We ran rev-vdW-DF2 with spin-orbit coupling on a stack of MoSe2, WSe2 and MoSe2 (bottom to top) in AbA CaC AbA stacking (sites lettered from the bottom, anions in capitals, strained to a common lattice) (remark: not checked against measurements) and found that its valence band maximum relative to the vacuum above (at Γ) is -5.195 eV, its share of the valence band maximum on layer 1 from the bottom is 18 %, its share of the valence band maximum on layer 2 from the bottom is 64 %, its share of the valence band maximum on layer 3 from the bottom is 18 %, its conduction band minimum relative to the vacuum above (at 0.56 of the way from Γ to K) is -4.220 eV and its share of the conduction band minimum on layer 1 from the bottom is 28 %. We ran rev-vdW-DF2 on AbA/CaC/AcA/CbC/BcB-stacked 5-layer MoS2 (sites lettered from the bottom, anions in capitals) (remark: not checked against measurements) and found that its valence band maximum relative to the vacuum above is -5.573 eV and its conduction band minimum relative to the vacuum above is -4.636 eV. When a bilayer of WSSe (S-W-Se from the bottom) on WSSe (Se-W-S from the bottom) in AbA CbC stacking (sites lettered from the bottom, anions in capitals) is calculated with HSE06 on r2SCAN+rVV10 geometries (remark: not checked against measurements), the valence band maximum relative to the vacuum above (at Γ) is -4.962 eV, the share of the valence band maximum on layer 1 from the bottom is 50 %, the share of the valence band maximum on layer 2 from the bottom is 50 %, the conduction band minimum relative to the vacuum above (at K) is -3.270 eV, the share of the conduction band minimum on layer 1 from the bottom is 50 % and the share of the conduction band minimum on layer 2 from the bottom is 50 %. When the AbA CaC AbA CaC AbA stacking polytype of 5-layer WSe2 (sites lettered from the bottom, anions in capitals) is calculated with LDA (remark: not checked against measurements), the valence band maximum relative to the vacuum above is -5.099 eV and the conduction band minimum relative to the vacuum above is -4.117 eV. We ran rev-vdW-DF2 on a 6-layer stack of InSe in AbbA BccB AbbA BccB AbbA BccB stacking (sites lettered from the bottom, anions in capitals) (remark: not checked against measurements) and found that its valence band maximum relative to the vacuum above is -5.558 eV and its conduction band minimum relative to the vacuum above is -5.092 eV. We ran HSE06 on r2SCAN+rVV10 geometries on a 4-layer stack of BN in Ab Bc Ca Ab stacking (sites lettered from the bottom, anions in capitals) (remark: not checked against measurements) and found that its valence band maximum relative to the vacuum above (at K) is -6.280 eV, its share of the valence band maximum on layer 1 from the bottom is 100 %, its share of the valence band maximum on layer 2 from the bottom is 0.00 %, its share of the valence band maximum on layer 3 from the bottom is 0.00 %, its share of the valence band maximum on layer 4 from the bottom is 0.00 % and its conduction band minimum relative to the vacuum above (at M) is -0.855 eV. We ran r2SCAN+rVV10 on single-layer BN stacked on polar single-layer CuInP2Se6 (√7×√7 on 1×1 cells, rotated by 19°, the polar layer strained to fit, the polar layer's dipole towards BN, which lies on its side with the Cu) (remark: not checked against measurements) and found that its valence band maximum relative to the vacuum above (at K in the supercell's folded zone) is -5.670 eV, its share of the valence band maximum on layer 1 from the bottom is 100 %, its share of the valence band maximum on layer 2 from the bottom is 0.00 %, its conduction band minimum relative to the vacuum above (at Γ in the supercell's folded zone) is -4.504 eV, its share of the conduction band minimum on layer 1 from the bottom is 99 % and its share of the conduction band minimum on layer 2 from the bottom is 1 %. We ran r2SCAN+rVV10 on a 4-layer stack of H-MoTe2 in AbA BcB AbA BcB stacking (sites lettered from the bottom, anions in capitals) (remark: not checked against measurements) and found that its valence band maximum relative to the vacuum above (at Γ) is -5.025 eV, its share of the valence band maximum on layer 1 from the bottom is 11 %, its share of the valence band maximum on layer 2 from the bottom is 45 %, its share of the valence band maximum on layer 3 from the bottom is 36 %, its share of the valence band maximum on layer 4 from the bottom is 8 % and its conduction band minimum relative to the vacuum above (at 0.60 of the way from Γ to K) is -3.992 eV. We ran optB86b-vdW on a bilayer of WSSe (Se-W-S from the bottom) on MoSSe (S-Mo-Se from the bottom) in AbA BcB stacking (sites lettered from the bottom, anions in capitals, strained to a common lattice) (remark: not checked against measurements) and found that its valence band maximum relative to the vacuum above is -5.918 eV and its conduction band minimum relative to the vacuum above is -4.597 eV. We ran rev-vdW-DF2 with spin-orbit coupling on a bilayer van der Waals heterostructure of SnSe2 on ZrSe2 with parallel AbC AbC stacking (sites lettered from the bottom, anions in capitals, strained to a common lattice) (remark: not checked against measurements) and found that its valence band maximum relative to the vacuum above (at Γ) is -5.725 eV, its share of the valence band maximum on layer 1 from the bottom is 96 %, its share of the valence band maximum on layer 2 from the bottom is 4 %, its conduction band minimum relative to the vacuum above (at M) is -5.499 eV, its share of the conduction band minimum on layer 1 from the bottom is 58 % and its share of the conduction band minimum on layer 2 from the bottom is 42 %. When an antiparallel bilayer of WSi2N4 on MoSi2N4 in AbBcBbA BaAcAaB stacking (sites lettered from the bottom, anions in capitals, strained to a common lattice) is calculated with optB86b-vdW (remark: not checked against measurements), the valence band maximum relative to the vacuum above is -5.315 eV and the conduction band minimum relative to the vacuum above is -3.801 eV. We ran rev-vdW-DF2 with spin-orbit coupling on untwisted double-layer WS2 with staggered AbA BcB stacking order (at +4% biaxial strain, sites lettered from the bottom, anions in capitals) (remark: not checked against measurements) and found that its valence band maximum relative to the vacuum above (at Γ) is -5.378 eV, its share of the valence band maximum on layer 1 from the bottom is 44 %, its share of the valence band maximum on layer 2 from the bottom is 56 %, its conduction band minimum relative to the vacuum above (at K) is -4.835 eV, its share of the conduction band minimum on layer 1 from the bottom is 99 % and its share of the conduction band minimum on layer 2 from the bottom is 1 %. We ran PBEsol on an SnS-type monolayer of SnTe (relaxed from a polar start) (remark: not checked against measurements; it has no polar well) and found that its valence band maximum relative to the vacuum above is -3.985 eV and its conduction band minimum relative to the vacuum above is -3.439 eV. When a single layer of In2S3 adopting an α-In2Se3-type lattice (at -1% biaxial strain, relaxed from a polar start, fourfold metal below and sixfold above) is calculated with LDA (remark: not checked against measurements; another form is lower than the polar one), the valence band maximum relative to the vacuum above is -7.113 eV and the conduction band minimum relative to the vacuum above is -5.952 eV. We ran HSE06 on r2SCAN+rVV10 geometries on 1L MoSSe (Se-Mo-S, Se side down) on 1L MoSe2 in the AbA BcB configuration (sites lettered from the bottom, anions in capitals, strained to a common lattice) (remark: not checked against measurements) and found that its valence band maximum relative to the vacuum above (at Γ) is -6.289 eV, its share of the valence band maximum on layer 1 from the bottom is 20 %, its share of the valence band maximum on layer 2 from the bottom is 80 %, its conduction band minimum relative to the vacuum above (at K) is -4.585 eV, its share of the conduction band minimum on layer 1 from the bottom is 0.00 % and its share of the conduction band minimum on layer 2 from the bottom is 100 %. When a bilayer of MoSSe (S-Mo-Se from the bottom) on WSe2 in AbA BaB stacking (sites lettered from the bottom, anions in capitals, strained to a common lattice) is calculated with LDA (remark: not checked against measurements), the valence band maximum relative to the vacuum above is -4.744 eV and the conduction band minimum relative to the vacuum above is -3.942 eV. We ran rev-vdW-DF2 on a parallel bilayer of HfSe2 on ZrSe2 in AbC AbC stacking (sites lettered from the bottom, anions in capitals, strained to a common lattice) (remark: not checked against measurements) and found that its valence band maximum relative to the vacuum above is -5.646 eV and its conduction band minimum relative to the vacuum above is -5.322 eV. When a GaS/α-In2Se3 heterostructure (monolayer on polar monolayer) (2×2 on √3×√3 cells, rotated by 30°, the polar layer strained to fit, the polar layer's dipole towards GaS, which lies on its fourfold side) is calculated with HSE06 on r2SCAN+rVV10 geometries (remark: not checked against measurements), the valence band maximum relative to the vacuum above (at 0.53 of the way from Γ to K in the supercell's folded zone) is -5.698 eV, the share of the valence band maximum on layer 1 from the bottom is 100 %, the share of the valence band maximum on layer 2 from the bottom is 0.00 %, the conduction band minimum relative to the vacuum above (at Γ in the supercell's folded zone) is -4.227 eV, the share of the conduction band minimum on layer 1 from the bottom is 94 % and the share of the conduction band minimum on layer 2 from the bottom is 6 %. We ran rev-vdW-DF2 with spin-orbit coupling on a bilayer of α-In2Se3-type Ga2Se3 (fourfold side down) in AbBcA BcCaB stacking (sites lettered from the bottom, anions in capitals) (remark: not checked against measurements; rough, as the gap is nearly or fully closed) and found that its valence band maximum relative to the vacuum above (at 0.29 of the way from Γ to M) is -6.162 eV, its share of the valence band maximum on layer 1 from the bottom is 0.00 %, its share of the valence band maximum on layer 2 from the bottom is 100 %, its conduction band minimum relative to the vacuum above (at Γ) is -6.116 eV, its share of the conduction band minimum on layer 1 from the bottom is 87 % and its share of the conduction band minimum on layer 2 from the bottom is 13 %. When a parallel bilayer of MoSi2N4 in AbBcBbA BcCaCcB stacking (sites lettered from the bottom, anions in capitals) is calculated with r2SCAN+rVV10 (remark: not checked against measurements), the valence band maximum relative to the vacuum above (at Γ) is -5.327 eV, the share of the valence band maximum on layer 1 from the bottom is 91 %, the share of the valence band maximum on layer 2 from the bottom is 9 %, the conduction band minimum relative to the vacuum above (at K) is -3.559 eV, the share of the conduction band minimum on layer 1 from the bottom is 0.00 % and the share of the conduction band minimum on layer 2 from the bottom is 100 %. We ran r2SCAN on 2D NbOCl2 (monolayer, NbOI2 prototype) (relaxed from a polar start) (remark: not checked against measurements) and found that its valence band maximum relative to the vacuum above is -6.291 eV and its conduction band minimum relative to the vacuum above is -5.153 eV. When monolayer H-MoTe2 on a polar monolayer of α-In2Se3-type Ga2S3 (1×1 on 1×1 cells, the polar layer strained to fit, the polar layer's dipole away from H-MoTe2, which lies on its sixfold side) is calculated with rev-vdW-DF2 with spin-orbit coupling (remark: not checked against measurements), the valence band maximum relative to the vacuum above (at K) is -4.979 eV, the share of the valence band maximum on layer 1 from the bottom is 2 %, the share of the valence band maximum on layer 2 from the bottom is 98 %, the conduction band minimum relative to the vacuum above (at M) is -4.811 eV, the share of the conduction band minimum on layer 1 from the bottom is 92 % and the share of the conduction band minimum on layer 2 from the bottom is 8 %. When a CuInP2S6-type monolayer of CuInP2Se6 (relaxed from a polar start, dipole pointing up) is calculated with PBEsol (remark: not checked against measurements), the valence band maximum relative to the vacuum above is -5.370 eV and the conduction band minimum relative to the vacuum above is -4.368 eV. When HfSe2 on GaSe (antiparallel heterobilayer, AbbA CbA stacking) (sites lettered from the bottom, anions in capitals, strained to a common lattice) is calculated with rev-vdW-DF2 with spin-orbit coupling (remark: not checked against measurements), the valence band maximum relative to the vacuum above (at Γ) is -5.561 eV, the share of the valence band maximum on layer 1 from the bottom is 0.00 %, the share of the valence band maximum on layer 2 from the bottom is 100 %, the conduction band minimum relative to the vacuum above (at M) is -5.178 eV, the share of the conduction band minimum on layer 1 from the bottom is 2 % and the share of the conduction band minimum on layer 2 from the bottom is 98 %.